Computed values

compound; case; functional; remark; stable charge state across the Si₀.₇₅Ge₀.₂₅ band gap [e]
a Si vacancy near the interface of HfO2/SiO2 on Si0.75Ge0.25(001) strained to Si; 3.1 Å into the Si0.75Ge0.25 from interface 1, the upper (001) face of Si0.75Ge0.25 against SiO2; r²SCAN; "one site in one model; shallow levels aren't counted; the defect moves or rebonds away from this site"; -4